1. low-density a-InGaZnO4 (ρ = 5.53 g/cm³), O atom (bonded to 3 In and 1 Ga at 2.05 to 2.21 Å), defect-free quenched configuration #2: r2SCAN with semicore states (remark: such values missed their lab check; a learned potential made the glass) ¹⁷O quadrupole coupling constant (C_Q) -1.99 MHz
2. a-In–Ga–Zn–O with cation ratio In:Ga:Zn = 3:1:2, O atom (bonded to 2 In and 2 Zn; 3.54 Å from the defect) at an O vacancy holding one H (charge +1; as H on metal; the missing O was bonded to 3 In; nearest metals In at 2.0 Å, In at 2.3 Å, In at 2.5 Å, Zn at 3.6 Å and In at 3.7 Å): LAK on r2SCAN geometries (remark: such values missed their lab check; a learned potential made the glass) ¹⁷O quadrupole coupling constant (C_Q) 3.25 MHz
3. amorphous In-Zn oxide (In:Zn = 1:1), O atom (bonded to 1 In and 3 Zn at 1.98 to 2.11 Å), defect-free, quenched sample 3: r2SCAN with semicore states (remark: such values missed their lab check; a learned potential made the glass; the sign means little, as η is near 1) ¹⁷O quadrupole coupling constant (C_Q) -2.37 MHz
4. In2O3 (amorphous), O atom (bonded to 4 In; 3.40 Å from the defect) at interstitial H (charge -1; as a hydroxyl; nearest metals In at 2.6 Å, In at 2.6 Å, In at 2.8 Å, In at 2.9 Å and In at 3.0 Å): HSE06 on r2SCAN geometries (remark: such values missed their lab check; a learned potential made the glass; it may ionize in a larger cell; metals trap two of the electrons, and in HSE06 such forms are almost never as stable as charge +1; includes a lasting rearrangement of the glass) ¹⁷O quadrupole coupling constant (C_Q) 2.81 MHz
5. a-In–Ga–Zn–O with cation ratio In:Ga:Zn = 1:4:1, O atom (bonded to 1 In and 2 Ga at 1.83 to 2.16 Å) (the lower in coupling of 2 such), defect-free quenched configuration #1: HSE06 on r2SCAN geometries (remark: such values missed their lab check; a learned potential made the glass) ¹⁷O quadrupole coupling constant (C_Q) 4.16 MHz
6. amorphous In-Ga-Zn oxide (In:Ga:Zn = 1:3:6), O atom (bonded to 1 In, 1 Ga and 2 Zn at 1.88 to 2.25 Å), defect-free, quenched sample 3: r2SCAN with semicore states (remark: such values missed their lab check; a learned potential made the glass) ¹⁷O quadrupole coupling constant (C_Q) -2.88 MHz
7. amorphous In-Ga oxide (In:Ga = 3:1), O atom (bonded to 3 In at 2.07 to 2.15 Å), defect-free, quenched sample 4: DFT-r2SCAN (remark: such values missed their lab check; a learned potential made the glass) ¹⁷O quadrupole coupling constant (C_Q) 4.99 MHz, electric field gradient asymmetry parameter 0.76
8. a-InZnO (In:Zn = 1:3), O atom (neighbours Zn at 1.95 Å (which has 4 O), Zn at 2.13 Å (4 O), In at 2.18 Å (5 O), In at 2.30 Å (6 O); 2.21 Å from the defect) at an O vacancy (charge +2; the missing O was bonded to 1 In and 4 Zn; nearest metals Zn at 2.0 Å, Zn at 2.0 Å, In at 2.3 Å, Zn at 2.8 Å and Zn at 2.9 Å): LAK on r2SCAN geometries (remark: such values missed their lab check; a learned potential made the glass) ¹⁷O quadrupole coupling constant (C_Q) 2.39 MHz, electric field gradient asymmetry parameter 0.62
9. a-GaZnO (Ga:Zn = 5:1), O atom (bonded to 3 Ga; 2.73 Å from the defect) at interstitial H (charge -1; as H on metal; nearest metals Ga at 1.6 Å, Ga at 2.1 Å, Ga at 3.0 Å, Ga at 3.1 Å and Zn at 3.3 Å): HSE06 on r2SCAN geometries (remark: such values missed their lab check; a learned potential made the glass; usually not the lowest form at this charge; includes a lasting rearrangement of the glass) ¹⁷O quadrupole coupling constant (C_Q) 6.53 MHz
10. a-In–Ga–Zn–O with cation ratio In:Ga:Zn = 2:2:1, O atom (bonded to 2 In and 1 Ga at 1.87 to 2.16 Å), defect-free quenched configuration #5: r2SCAN with semicore states (remark: such values missed their lab check; a learned potential made the glass) ¹⁷O quadrupole coupling constant (C_Q) 4.72 MHz
11. a-InGaO (In:Ga = 2:1), O atom (bonded to 4 In; 3.25 Å from the defect) at interstitial H (charge -1; as a hydroxyl; nearest metals In at 2.4 Å, In at 2.6 Å, In at 2.7 Å, In at 2.8 Å and Ga at 3.1 Å): LAK on r2SCAN geometries (remark: such values missed their lab check; a learned potential made the glass; metals trap two of the electrons, and in HSE06 such forms are almost never as stable as charge +1) ¹⁷O quadrupole coupling constant (C_Q) -2.07 MHz
12. a-In–Ga–Zn–O with cation ratio In:Ga:Zn = 4:2:3, O atom (bonded to 2 In, 1 Ga and 1 Zn; 3.97 Å from the defect) at interstitial H (charge -1; as a hydroxyl; nearest metals Zn at 2.7 Å, Ga at 2.7 Å, Zn at 2.7 Å, In at 2.8 Å and In at 3.0 Å): DFT-r2SCAN (remark: such values missed their lab check; a learned potential made the glass; metals trap two of the electrons, and in HSE06 such forms are almost never as stable as charge +1; includes a lasting rearrangement of the glass; the sign means little, as η is near 1) ¹⁷O quadrupole coupling constant (C_Q) 1.30 MHz, electric field gradient asymmetry parameter 0.91
13. a-In–Ga–Zn–O with cation ratio In:Ga:Zn = 5:1:6, O atom (bonded to 2 In and 1 Ga; 3.17 Å from the defect) at an O vacancy holding two H (charge +2; as one H on metal and a hydroxyl; the missing O was bonded to 3 In; nearest metals In at 2.0 Å, In at 2.3 Å, In at 2.6 Å, In at 2.9 Å and In at 3.3 Å): HSE06 on r2SCAN geometries (remark: such values missed their lab check; a learned potential made the glass) ¹⁷O quadrupole coupling constant (C_Q) 4.88 MHz
14. a-GaZnO (Ga:Zn = 1:1), O atom (bonded to 2 Ga and 1 Zn; 1.91 Å from the defect) at interstitial H (charge -1; as a hydroxyl; nearest metals Ga at 2.4 Å, Zn at 2.4 Å, Ga at 2.7 Å, Ga at 2.8 Å and Ga at 2.8 Å): LAK on r2SCAN geometries (remark: such values missed their lab check; a learned potential made the glass; metals trap two of the electrons, and in HSE06 such forms are almost never as stable as charge +1; includes a lasting rearrangement of the glass) ¹⁷O quadrupole coupling constant (C_Q) 3.62 MHz
15. a-In–Ga–Zn–O with cation ratio In:Ga:Zn = 2:1:2, O atom (bonded to 2 In and 1 Zn at 1.86 to 2.09 Å), defect-free quenched configuration #1: HSE06 on r2SCAN geometries (remark: such values missed their lab check; a learned potential made the glass) ¹⁷O quadrupole coupling constant (C_Q) 4.54 MHz
16. a-InZnO (In:Zn = 1:2), O atom (bonded to 4 In; 3.11 Å from the defect) at interstitial H (charge -1; as a hydroxyl; nearest metals In at 2.6 Å, Zn at 2.7 Å, In at 2.8 Å, Zn at 2.8 Å and Zn at 2.9 Å): HSE06 on r2SCAN geometries (remark: such values missed their lab check; a learned potential made the glass; metals trap two of the electrons, and in HSE06 such forms are almost never as stable as charge +1; includes a lasting rearrangement of the glass) ¹⁷O quadrupole coupling constant (C_Q) -2.13 MHz